- amorphous oxide with a metal composition of In:Ga:Zn = 3:1:1, In atom (with a share of the trapped electrons; neighbours O at 2.15 and 2.18 Å; nearest metal Zn at 2.85 Å; 1.23 Å from the defect) at an O vacancy (charge 0; the missing O was bonded to 1 In and 3 Zn; nearest metals In at 1.2 Å, Zn at 2.0 Å, Zn at 2.4 Å, Zn at 2.8 Å and Zn at 3.3 Å): LAK on r2SCAN geometries (remark: such values missed their lab check, which had only other elements; a learned potential made the glass; the sign means little, as η is near 1) quadrupole coupling C_Q of ¹¹⁵In 441 MHz, field-gradient asymmetry η 0.97